- monoclinic In4PO4I (No. 12): MACE-MPA-0 (machine-learned potential) lowest optical-branch frequency at the BZ center (negative for an imaginary mode) -97.66 cm^-1
- orthorhombic TiHfSr2O6 (No. 38), +2.4% [100] uniaxial strain, lateral dimensions fixed: r²SCAN σ (uniaxial, tension positive) 7.351 GPa